Task: estimate the PBE result for 19H-silicon carbide (+2.4% biaxial strain in the (0001) plane).
Answer: CBM effective mass 0.40 m0
In the lab, unstrained SiC (α, wurtzite, P63mc) shows an electron mass of 0.6 m_e.

Task: estimate the mBJ result for tetragonal Cs$_{2}$PbSnF$_{6}$ in P4/mmm, #123.
Answer: CBM effective mass 0.47 m0

Task: estimate the r²SCAN result for wurtzite MgTe in P63mc (+1% biaxial strain in the (0001) plane).
Answer: CBM effective mass 0.19 m0

Q: What does PBEsol give for tetragonal BaCaTiSnO$_{6}$ in I$\bar{4}$, #82?
A: The CBM effective mass is 0.75 m0.

Q: What does LDA give for cubic NaBr (sodium bromide) in Pm$\bar{3}$m, #221 (on the lattice of NaCl)?
A: The CBM effective mass is 0.26 m0.

Q: What does PBE+D3(BJ) give for Hf2ZrS6 in C2/m (-3% biaxial strain in the (001) plane) (remark: doubtful)?
A: The CBM effective mass is 0.42 m0.

Q: What does PBE+D3(BJ) give for beta-silicon nitride (+0.75% biaxial strain in the (11-20) plane)?
A: The CBM effective mass is 0.50 m0.
As measured, Si3N4 (amorphous) has an electron mass of 0.5 m_e (film, approximate value).

Q: What does LDA give for tetragonal CsNa$_{2}$CuSe$_{2}$ in P4mm, #99?
A: The CBM effective mass is 0.11 m0.

Q: What does PBE give for Li2AgCl3 in Immm (+0.8% biaxial strain in the (100) plane)?
A: The CBM effective mass is 0.44 m0.

Q: What does r2SCAN+D4 give for Ga2SeS in P63mc (-1.5% biaxial strain in the (0001) plane, other dimensions held)?
A: The CBM effective mass is 0.50 m0.

Task: estimate the revPBE result for trigonal MgCdZn$_{2}$O$_{4}$ in P3m1, #156.
Answer: CBM effective mass 0.19 m0

Q: What does PBE+D3(BJ) give for orthorhombic calcium hydride (-2.4% biaxial strain in the (010) plane) (remark: doubtful: the result may have an error that comes from the set-up or the analysis)?
A: The CBM effective mass is 0.73 m0.

Q: What does PW91 give for NaLiC2 in C2?
A: The CBM effective mass is 0.95 m0.

Q: What does rev-vdW-DF2 give for S in P3221 (-0.75% biaxial strain in the (0001) plane)?
A: The CBM effective mass is 0.56 m0.

Task: estimate the r²SCAN result for orthorhombic Y$_{2}$NBr$_{3}$ in Ibam, #72 (at 3 GPa).
Answer: CBM effective mass 1.05 m0

Task: estimate the LDA result for tetragonal BaCaHfTiO$_{6}$ in I$\bar{4}$, #82 (at 7.5 GPa).
Answer: CBM effective mass 2.01 m0